Calculated properties

r²SCAN run on Ta2AlC [P63/mmc], Cl at a vacancy trap on the C sublattice, Cl coordinated by 6 Ta and 6 C, vacancy formation energy included, Cl from HCl releasing H2, removed C referenced to elemental C (remark: not checked against measurements; a site further from the vacancy may bind it more) finished: solution energy without ZPE correction = 6.44 eV, E_sol (with ZPE) = 6.46 eV
PBEsol ΔSCF on r2SCAN geometries run on 4H-SiC, (B_C–B_C) defect complex, 4H polytype, charge 0, on the C site with 4 Si at 1.89 Å, atom: Si with 2 C at 1.84 to 1.85 Å and 2 B at 1.97 to 1.98 Å, 2.0 Å from the defect (remark: such values missed their lab check; the frozen core may make Si's shifts 10 to 20% too large; less sure, as charge may have moved towards the hole) finished: ΔEB(Si 2p) relative to the same site in the perfect lattice = -0.71 eV, Si 2p BE shift referenced to the mean over Si sites in the pristine host = -0.69 eV